Computed values

At the r2SCAN level, tetragonal In2NiSc [I4/mmm, No. 139] shows a plasma frequency of 4.56 eV, an RMS Fermi velocity of 4.81 ×10⁵ m/s, a ρ0λ product of 12.3 ×10⁻¹⁶ Ω m², a plasma frequency along the direction where it is lowest of 4.46 eV, a ħω_p (max) of 4.76 eV and a best-axis ρλ of 12.3 ×10⁻¹⁶ Ω m².
According to r2SCAN, hexagonal AlCu3Y2 [P63/mmc, No. 194] has a plasma frequency of 3.92 eV, an RMS Fermi velocity of 4.62 ×10⁵ m/s, a ρ0λ product of 15.6 ×10⁻¹⁶ Ω m², a plasma frequency along the direction where it is lowest of 3.82 eV, a ħω_p (max) of 3.96 eV and a best-axis ρλ of 15.5 ×10⁻¹⁶ Ω m².